Q: What does vdW-DF-cx give for berndtite (stannic sulfide) (space group P-3m1)?
A: The enthalpy of formation is -0.45 eV per atom.
In experiments on SnS2 (P-3m1), the formation enthalpy is -149.8 kJ/mol (berndtite, 298 K).

Q: What does r²SCAN give for Li13N12Zn11 (space group Pmm2)?
A: The enthalpy of formation is -0.38 eV per atom.

Q: What does r²SCANh give for Ga17In18P35Sn2 (space group Pmm2) (nonmagnetic calculation)?
A: The enthalpy of formation is -0.41 eV per atom.

Q: What does r²SCAN+U give for Co2Ga4O9 (space group P-3c1)?
A: The enthalpy of formation is -1.81 eV per atom.

Task: estimate the r²SCAN result for Mn5Si16V3 (space group P222).
Answer: enthalpy of formation -0.24 eV per atom

Q: What does PBEsol give for B2Co3Fe3Sb (space group P4_2/mcm)?
A: The enthalpy of formation is -0.16 eV per atom.

Task: estimate the r²SCAN result for MgGa2GeO6 (space group R3).
Answer: enthalpy of formation -2.17 eV per atom

Q: What does r²SCAN+D4 give for Te3SO12 (space group P-1)?
A: The enthalpy of formation is -1.02 eV per atom.

Q: What does HSE06+D3 give for AuHgITe (space group Pmma)?
A: The enthalpy of formation is -0.11 eV per atom.

Task: estimate the r²SCAN+rVV10 result for Ag2Cl4Sn (space group I4/mmm).
Answer: enthalpy of formation -0.85 eV per atom

Q: What does r²SCAN give for Fe3Zn2B (space group P4132)?
A: The enthalpy of formation is -0.04 eV per atom.

Task: estimate the r²SCAN result for Pt2RhSn4 (space group R-3m).
Answer: enthalpy of formation -0.49 eV per atom

Q: What does r²SCAN+rVV10 give for CrGaSe3 (space group P31c)?
A: The enthalpy of formation is -0.75 eV per atom.

Task: estimate the r²SCAN result for Ir3La10Os7Si10 (space group Pmm2).
Answer: enthalpy of formation -0.81 eV per atom

Task: estimate the r²SCAN result for BaCs5K3O9Ti2 (space group P-1).
Answer: enthalpy of formation -2.25 eV per atom

Task: estimate the r²SCAN result for AlPt2Sr2 (space group C2/c).
Answer: enthalpy of formation -0.97 eV per atom

Task: estimate the r²SCAN+D4 result for Sb8Se14W7 (space group P3).
Answer: enthalpy of formation -0.39 eV per atom

Task: estimate the r²SCAN result for Be17Hf2 (space group R-3m).
Answer: enthalpy of formation -0.24 eV per atom

Q: What does r²SCAN give for AlCrS4Zn (space group Imma)?
A: The enthalpy of formation is -1.14 eV per atom.

Q: What does r²SCAN+rVV10 give for AsCsS5Se (space group P1)?
A: The enthalpy of formation is -0.40 eV per atom.

Q: What does r²SCAN give for NbPbTa (space group P4/nmm)?
A: The enthalpy of formation is 0.16 eV per atom.

Task: estimate the r²SCAN+rVV10 result for Ir2S3Te (space group Pnma).
Answer: enthalpy of formation -0.43 eV per atom

Task: estimate the HSE06 result for Zr3Sn7O20 (space group P2/c).
Answer: enthalpy of formation -2.23 eV per atom

Task: estimate the r²SCAN+rVV10 result for Co3Cs2Ga13 (space group Pmma).
Answer: enthalpy of formation -0.16 eV per atom

Q: What does r²SCAN+rVV10 give for Hg15Se2 (space group P-3m1)?
A: The enthalpy of formation is 0.00 eV per atom.

Q: What does r²SCAN give for CNTa2 (space group P4/mmm)?
A: The enthalpy of formation is -0.84 eV per atom.

Task: estimate the r²SCAN result for KZn3InSe5 (space group P212121).
Answer: enthalpy of formation -0.88 eV per atom

Q: What does r²SCAN give for Ba3O10Ta3 (space group Cmmm)?
A: The enthalpy of formation is -3.21 eV per atom.

Q: What does r²SCAN give for AuNbRu (space group Pmma)?
A: The enthalpy of formation is -0.16 eV per atom.

Task: estimate the r²SCAN result for BIrMoOs (space group P-3m1).
Answer: enthalpy of formation 0.07 eV per atom

Q: What does r²SCAN give for BNPdSr (space group P4/nmm)?
A: The enthalpy of formation is -0.99 eV per atom.

Q: What does r²SCAN give for S3ScY (space group Fddd)?
A: The enthalpy of formation is -2.27 eV per atom.